a 4-atom Ta cluster on Cu(111) (lowest form found, unreacted with the surface) was studied in DFT (PBEsol) (remark: the same calculation in r2SCAN+rVV10 missed its lab check), where its per-atom dissociation energy of the supported cluster into isolated adatoms equals 2.28 eV, its excess energy per atom relative to the bulk metal equals 2.07 eV, its binding energy per atom relative to free atoms (positive = bound) equals 6.86 eV and its energy cost of dividing into two surface-bound clusters with 2 and 2 atoms equals 3.85 eV.
Within r2SCAN+rVV10, Ru(0001)-supported Zn2 cluster (lowest form found, unreacted with the surface) (remark: this method missed its lab check; the program warned about an electronic state) is found to have a per-atom dissociation energy of the supported cluster into isolated adatoms of 0.01 eV, a dissociation energy for loss of one atom as an isolated adatom of 0.02 eV, an excess energy per atom relative to the bulk metal of -0.39 eV and a binding energy per atom relative to free atoms (positive = bound) of 2.08 eV.